Calculated properties

According to hybrid DFT (HSE06), a (110) slab of vanadium dioxide (VO2) (thickness ≈ 13 Å, Se substituted for the outermost O) has a net magnetic moment μ of 0.4 μB per atom.

According to hybrid DFT (HSE06), a (010)-oriented surface of Mn6Co5Ga (#65) (t_film = 12.0 Å) has a net magnetic moment μ of 2.6 μB per atom.

According to DFT-PBEsol, MnPdNi (#187) has a net magnetic moment μ of 1.5 μB per atom.

At the DFT-PBEsol level, the (11-20) surface of Co2PdNi5 (R3m) (6.3 Å film) shows a net magnetic moment μ of 0.9 μB per atom.

At the DFT (r2SCAN) level, a (010)-oriented surface of iron chromium sulfide (FeCr2S4) (#12) (t_film = 7.8 Å) (remark: doubtful: the cell isn't fully relaxed) shows a net magnetic moment μ of 1.3 μB per atom.

At the BLYP level, Mn2Pd3 (#139) (remark: not the ground state) shows a net magnetic moment μ of 1.8 μB per atom.

At the DFT (r2SCAN) level, Sr4IrO6 (#167) shows a net magnetic moment μ of 0.1 μB per atom.

At the TPSS level, Mg2ZnCoF8 (#2) shows a net magnetic moment μ of 0.2 μB per atom.

At the DFT-PBEsol level, a (101)-oriented surface of NdCo2As2 (#139) (t_film = 3.7 Å) shows a net magnetic moment μ of 0.8 μB per atom.

Measurements on MnCoGe (P63/mmc) find a saturation moment per atom of 0.92 μB (Ni2In type, approximate). According to DFT (r2SCAN), MnCoGe (#194) has a net magnetic moment μ of 1.4 μB per atom.

According to DFT-PBEsol, a (11-20)-oriented surface of FeIr2 (#164) (t_film = 5.3 Å) has a net magnetic moment μ of 0.8 μB per atom.

According to HSEsol, the (11-20) surface of Fe2Co (P-6m2) (4.9 Å film) has a net magnetic moment μ of 2.7 μB per atom.

At the DFT-PBEsol level, a (110) film of CrIr4 (about 8 Å thick ({210} on the underlying cubic axes)) shows a net magnetic moment μ of 0.2 μB per atom.

According to DFT (r2SCAN), NbCoNiAl (#216) has a net magnetic moment μ of 0.4 μB per atom.

According to DFT (r2SCAN), TaFe (#221) has a net magnetic moment μ of 0.5 μB per atom.

According to DFT (LDA), a (0001)-oriented surface of Fe3As (#194) (t_film = 4.2 Å) has a net magnetic moment μ of 2.0 μB per atom.

At the hybrid DFT (HSE06) level, the (110) surface of MnFe3CoNi (P4mm) (6.9 Å film) shows a net magnetic moment μ of 2.6 μB per atom.

According to DFT (r2SCAN), a (100)-oriented surface of Co4Ni3 (#71) (t_film = 6.1 Å) has a net magnetic moment μ of 1.4 μB per atom.

At the TASK level, a (110)-oriented surface of CrTi2Te4 (#12) (t_film = 7.2 Å) shows a net magnetic moment μ of 0.9 μB per atom.

According to AM05, Np4As3P (Im-3m) has a net magnetic moment μ of 1.9 μB per atom.

At the DFT-PBEsol level, a (101)-oriented surface of Ni5Cu (#123) (t_film = 7.2 Å) shows a net magnetic moment μ of 0.5 μB per atom.

According to DFT-PBEsol, a (110)-oriented surface of CoPt8 (#139) (t_film = 11.7 Å) has a net magnetic moment μ of 0.4 μB per atom.

At the hybrid DFT (HSE06) level, a (10-10)-oriented surface of PdNi3 (#166) (t_film = 5.2 Å) shows a net magnetic moment μ of 0.8 μB per atom.

According to hybrid DFT (HSE06), a (101) slab of EuAgSeF (thickness ≈ 11 Å, S substituted for the outermost Se) has a net magnetic moment μ of 1.8 μB per atom.

At the AM05 level, FeCoNi4 (Pm) shows a net magnetic moment μ of 1.1 μB per atom.

According to LDA+SOC, RbK2OsO4 (#119) has a net magnetic moment μ of 0.1 μB per atom.

At the hybrid DFT (HSE06) level, a (11-20)-oriented surface of ErTlSe2 (#166) (t_film = 4.1 Å) shows a net magnetic moment μ of 0.8 μB per atom.

According to PBEsol+SOC, SmPtSi (I41md) has a net magnetic moment μ of 1.9 μB per atom.

According to DFT (r2SCAN), a (100)-oriented surface of ScFeSi (#129) (t_film = 9.7 Å) (remark: doubtful) has a net magnetic moment μ of 0.2 μB per atom.

At the DFT (r2SCAN) level, CoPt4Pd (#123) shows a net magnetic moment μ of 0.6 μB per atom.

At the DFT (r2SCAN) level, a (110)-oriented surface of CoCr2Te4 (#12) (t_film = 11.2 Å) shows a net magnetic moment μ of 1.1 μB per atom.

At the hybrid DFT (HSE06) level, a (101)-oriented surface of RaMnSbF (#129) (t_film = 8.2 Å) (remark: not the ground state) shows a net magnetic moment μ of 1.2 μB per atom.